Simulation summary

gas-phase dissociation GaCpCl2⁺ (rearranged) → GaCpCl⁺ + Cl | ωB97M-V//ωB97X-D3(BJ) (remark: not checked against measurements) | energy change on dissociation at 0 K 2.10 eV
amorphous Ga-Zn oxide (Ga:Zn = 1:2), O atom (bonded to 3 Ga; 2.86 Å from the defect) at an O vacancy (charge 0; the missing O was bonded to 2 Ga and 1 Zn; nearest metals Ga at 1.6 Å, Ga at 1.6 Å, Zn at 2.9 Å, Zn at 3.4 Å and Zn at 3.4 Å) | HSE06 on r²SCAN geometries (remark: such values missed their lab check; a learned potential made the glass; includes a lasting rearrangement of the glass) | ¹⁷O C_Q 5.33 MHz
wurtzite ZnO with Ca on 8.33% of the cation sites, (0001) film at -2% biaxial strain, one quasi-random Zn44Ca4O48 cell | r²SCAN+rVV10 | mean Bader charge on Zn atoms 1.28 e | mean Bader charge on Ca atoms 1.53 e | mean Bader charge on O atoms -1.30 e
interstitial Rh solute atom in hydrogen-containing amorphous silicon nitride (SiN:H, 20% H), charge state -1, averaged over the lowest-energy site in each cell | r²SCAN (remark: this method missed its lab check; the glass is a bond-switching model) | dNN of Rh 1.61 Å
missing O atom near the interface of an Al2O3 film on Al0.25Ga0.75N(0001), amorphous Al2O3 side of interface 1, 1.1 Å in, Al0.25Ga0.75N Ga face (0001), bonded to 2 Al + 1 Ga | TASK (remark: one site in one model; a metastable level in HSE06; a lower structure may be missing; the same calculation in HSE06 missed its lab check) | ε(+2/+1) − E_VBM, Al0.25Ga0.75N 2.04 eV
Ru(0001), with a quarter layer of O in hcp hollows (2×2), C atom (bonded to 2 H, and to 3 Ru of the surface) of intact adsorbed CH2, coverage 0.99 per nm² | RPBE ΔSCF on r²SCAN+rVV10 geometries (remark: not checked against measurements) | C 1s BE shift from C with 4 bonded H neighbors in CH4 vapor (WF of the adsorbate-free surface added) -2.24 eV
gas-phase reaction Ir(EtCp)(cod) → Ir(cod) + EtCp, cod: 1,5-cyclooctadiene | a collision-limit estimate on ωB97M(2)//PBE0-D3(BJ) (remark: not checked against measurements; far from the other functionals) | maximum possible log10 k∞ at 200 °C, k∞ in s⁻¹ -35.6 | maximum possible log10 k∞ at 300 °C, k∞ in s⁻¹ -25.6 | maximum possible log10 k∞ at 400 °C, k∞ in s⁻¹ -18.6
clean silicon (001) 2×1 surface with one antimony atom in the nearest like top-layer site not bonded to the site, reaction Si2H6(g) → Si2H5* + H* (dissociative adsorption) at the two atoms of one dimer (bare Si and bare Si), slab model with a 2.36 nm² lateral cell | r²SCAN+rVV10 | Si-Si bond length of the newly formed bond in the product 2.34 Å | H-Si bond length of the newly formed bond in the product 1.49 Å
ordered Hf0.5Zr0.5O2 in #7, Mn hopping between interstitial positions, an ordered alloy, path: the lowest for long-range travel along one line, charge +3 | HSE (remark: a rival form or path lies close; the supercell may bias an open shell's anisotropy; not checked against measurements) | lowest eigenvalue of the saddle-point elastic dipole tensor relative to the orientation-averaged ground state (positive for lattice expansion) -18.8 eV | intermediate principal value of the saddle-point elastic dipole tensor relative to the orientation-averaged ground state (positive = expansive) 0.4 eV | highest principal value of the activation elastic dipole tensor (saddle point minus orientation-averaged ground state, positive for expansion) 30.3 eV
gas-phase reaction InCl2(NHtBu) → InCl2(NH2) + Me2C=CH2 | r²SCAN-D4//PBE0-D3(BJ) (remark: not checked against measurements) | reaction enthalpy at 298 K 65.7 kJ mol⁻¹
amorphous SiO2 with 4.1×10¹⁴ OH/cm², TiI4 adsorbed, 1.45 nm² periodic slab, gas held at 10 Pa | transition-state theory on rev-vdW-DF2//r²SCAN+rVV10 (remark: not checked against measurements; one patch of a glass that a learned potential made; the slab has a lower form) | log10(θ) at adsorption-desorption equilibrium for the intact molecule, 250 °C, reactions ignored -9.6
antiparallel-stacked heterobilayer of ZrS2 atop H-phase MoTe2 with the stacking sequence AbA BaC, bottom-up stacking notation, uppercase anions, strained into a commensurate 1×1 cell | optB86b-vdW (remark: not checked against measurements; rough, as the gap is nearly or fully closed; a negative gap means that bands overlap) | computed E_gap 0.0 eV
Mn substituting for Al at the Σ3 (112)[1-10] symmetric tilt grain boundary in CsCl-type NiAl, substituting on the most compressed Al site, one solute atom per 0.80 nm² | r²SCAN (remark: not checked against measurements) | E_seg vs. substitutional solute in bulk NiAl (E_seg < 0: segregation favored) 0.00 eV
amorphous form of InGaZnO4, O atom (bonded to 1 In, 1 Ga and 1 Zn; 2.74 Å from the defect) at an O vacancy holding one H (charge -1; as H on metal; the missing O was bonded to 2 In and 1 Zn; nearest metals In at 2.0 Å, In at 2.1 Å, Zn at 2.4 Å, Ga at 2.8 Å and Ga at 2.9 Å) | r²SCAN (remark: not checked against measurements; a learned potential made the glass; metals trap two of the electrons, and in HSE06 such forms are almost never as stable as charge +1; without the cell's charged background, about 0.2 eV higher per unit of positive charge; with the core hole its sign may differ) | O 1s XPS binding energy shift (initial-state approximation) referenced to the mean of all O sites in the defect-free film 0.21 eV | initial-state O 1s core-level binding energy shift relative to the same atom in the defect-free structure 0.16 eV
IrSi in #62, H bound to the Si vacancy, hydrogen with 2 Ir in its first coordination shell | RPBE on rescaled r²SCAN geometries (remark: not checked against measurements) | ZPE-uncorrected E_bind(H_i–vacancy) with attraction taken as positive 1.06 eV | energy released when the vacancy captures an interstitial H atom (positive if exothermic, with r²SCAN zero-point correction) 1.01 eV
bixbyite In2O3 in #206, Ti on the In site, 1 × 10²⁰ cm⁻³ defects in the +1 charge state on C2 indium sites, excluding phonon scattering by free carriers | r²SCAN + T-matrix and Boltzmann transport (remark: this method missed its lab check on dopants that give free carriers; the defect's scattering is probably a little low) | κ_lat(200 K) 21.1 W m⁻¹ K⁻¹ | κ_lat(400 K) 9.26 W m⁻¹ K⁻¹ | κ_lat(600 K) 6.18 W m⁻¹ K⁻¹
gas-phase reaction SiMe3(NMe2) → SiHMe3 + MeN=CH2 | ωB97M-V//PBE0-D3(BJ) (remark: not checked against measurements) | reaction enthalpy at 298 K 149.8 kJ mol⁻¹ | ΔGr at 298 K and 1 bar 102 kJ mol⁻¹ | ΔGr at 500 K and 1 bar 68 kJ mol⁻¹ | ΔGr at 700 K and 1 bar 35 kJ mol⁻¹
free-standing (101) slab of polar orthorhombic (Pca21) ZrO2 with 8 cation layers, unpassivated film, in-plane lattice biaxially strained by -3%, c is the polar axis, surface names follow its pre-relaxation polarization | PBEsol on r²SCAN+rVV10 geometries (remark: not checked against measurements; the film left that phase as it relaxed, and what it became depends on the search) | surface excess energy per unit area, averaged over both sides and referenced to the equally strained crystal 1.642 J/m^2 | energy above the unstrained bulk P21/c phase 560.3 meV per cation | ΔE_vac (P+ surface minus P− surface) 0.00 eV
diamond (C), H interstitial defect adjacent to a vacancy, charge -1, spin 1, about C3v symmetry, nucleus: C with 3 C at 1.49 to 1.50 Å, with the most spin, mean of 3 alike | HSE | ¹³C isotropic hyperfine parameter a_iso 116 MHz | ¹³C anisotropic hyperfine parameter b (A∥ = a + 2b) 27.6 MHz | net spin within the atom's Voronoi cell 0.491 electrons | net s-electron spin within the atom's projector augmented-wave sphere 0.041 electrons | local p-channel spin population (PAW-sphere projection) 0.304 electrons
Ta5N6 in #193, geometry optimized at the r²SCAN level | LAK | average Fermi velocity 3.43 ×10⁵ m/s
gaseous PtI3, name: platinum triiodide | ωB97M-V//ωB97X-D3(BJ) | I 5p character of the added electron's orbital in the geometry-optimised anion 53 % | Pt 5d character of the added electron's orbital in the geometry-optimised anion 47 % | root-mean-square (RMS) radius of the orbital occupied by the extra electron in the geometry-optimized anion 2.3 Å
Ta in #229, F bound to a monovacancy, exposed to HF and H2 at 1 bar each, equilibrium vacancy population, compound formation suppressed | r²SCAN+rVV10 on rescaled r²SCAN geometries (remark: not checked against measurements) | log₁₀ solubility of F (F/host atomic ratio) at 100 °C -31.8 | log₁₀ solubility of F (F/host atomic ratio) at 400 °C -19.2 | log₁₀ solubility of F (F/host atomic ratio) at 800 °C -13.2
reactant-side complex (gas-phase ligand exchange, MoF6 + Al(C2H5)3 → Mo(C2H5)F5 + Al(C2H5)2F), 2S+1 = 1 | ωB97X-D3(BJ) | d(Al–F) for the bond formed by the reaction 2.24 Å | aluminum-fluorine bond order from Mayer analysis for the bond that the reaction forms 0.10
NiSi2 in #225, slip on (001) with slip vector [100], interplanar spacing at the slip plane 1.39 Å, 2% biaxial compressive strain in the slip plane | r²SCAN (remark: not checked against measurements) | unstable stacking energy, atoms relaxed laterally as well as along the fault normal 1694 mJ/m² | normalised shear displacement at the peak of the γ-line, relaxed laterally and along the normal 0.38